Calculated properties

* Cu8Ti2Pt (C2/m): DFT (r2SCAN) mean distance from Ti to its 12 nearest neighbours 2.635 Å, mean distance from Pt to its 12 nearest neighbours 2.618 Å
* Ti2Nb4Ni9 (Cm): DFT (r2SCAN) mean distance from Ti to its 12 nearest neighbours 2.661 Å, mean distance from Nb to its 12 nearest neighbours 2.674 Å